Within r2SCAN+rVV10 with HSE06 band edges, an interstitial H atom in NaPrTe2 (Fd-3m) (at the allowed chemical potentials that minimize its formation energy) is found to have a formation energy with Fermi level at valence band top (charge +1) of 1.04 eV and a formation energy with Fermi level at valence band top (charge -1) of 2.56 eV.
Al vacancy in chalcopyrite CuAlS2 (I-42d) was studied in r2SCAN with HSE06 band edges (remark: further charges may be stable), where its unpaired electrons (charge 0) equals 3, its unpaired electrons (charge -1) equals 2, its unpaired electrons (charge -2) equals 1 and its unpaired electrons (charge -3) equals 0.00.
Within r2SCAN, AlLa3NiS7(11-20) surface (P63) (La termination above La) is found to have an outer atoms move out from slab middle (La) of -0.36 Å.
Within r2SCAN, double perovskite GdO6RuSr2(001) surface (2 O termination above GdRu, from the bulk band edges) is found to have an electron affinity of 3.69 eV.
An O-on-N antisite defect neighboring an O-on-N antisite defect in N2OSi2 (Cmc21) was studied in r2SCAN (remark: the host may rearrange around O_N–O_N(0); the host may rearrange around O_N–O_N(-1)), where its transition level above valence band (0/-1) equals 4.46 eV.
The (001) surface of Cd2TeSe (I-42d) (ending in half a plane of Cd over TeSe, from the bulk band edges) was studied in r2SCAN+rVV10, where its ionization potential equals 5.46 eV.
Within r2SCAN with HSE06 band edges, an O-site vacancy in ordered Ge0.75Si0.25O2 (P3221) (Wyckoff position 6c at (0.19, 0.55, 0.92), growth conditions giving the defect its lowest formation energy) (remark: further charges may be stable) is found to have a formation energy with Fermi level at valence band top (charge +2) of -3.76 eV, a formation energy with Fermi level at valence band top (charge 0) of 0.54 eV, a formation energy with Fermi level at valence band top (charge -1) of 5.96 eV and a formation energy with Fermi level at valence band top (charge -2) of 11.86 eV.
Within r2SCAN+rVV10, a self-trapped hole in MoTe2 (P-6m2) (remark: no self-trapped carrier was found) is found to have a trapping energy of 0.00 eV.
The (011) surface of ScMg5In2 (Amm2) (ending in MgIn over ScMg) was studied in r2SCAN, where its work function equals 4.00 eV.
An In-site vacancy in ordered In0.5Al0.5As (R3m) was studied in HSE06, where its transition level above valence band (+3/+1) equals 0.21 eV, its transition level below conduction band (+3/+1) equals 1.18 eV, its transition level above valence band (+1/-1) equals 0.49 eV and its transition level below conduction band (+1/-1) equals 0.89 eV.
Within r2SCAN+rVV10 with HSE06 band edges, a S-site vacancy in ordered BaSe0.25S0.75 (Cmmm) (4e site (0.25, 0.25, 0)) (remark: further charges may be stable) is found to have an emission width at 300 K (hole capture at charge +1) of 0.44 eV.
ordered In0.75Ga0.25N(11-1) surface (Cm) (InGaN2 termination above In2N2, from the bulk band edges) was studied in HSE06, where its ionization potential equals 6.13 eV.